First-principles data

Compound, Symmetry, Case, Functional, G/A (ballistic) across (001) [×10¹⁵ S/m²], G/A (ballistic) across (100) [×10¹⁵ S/m²], G/A (ballistic) across (110) [×10¹⁵ S/m²], G/A (ballistic) across (101) [×10¹⁵ S/m²], G/A (ballistic) across (111) [×10¹⁵ S/m²]
tetragonal Pt5SiSb, P4/mmm, r2SCAN structure, r2SCAN with spin–orbit coupling, 0.535, 0.341, 0.380, 0.424, 0.409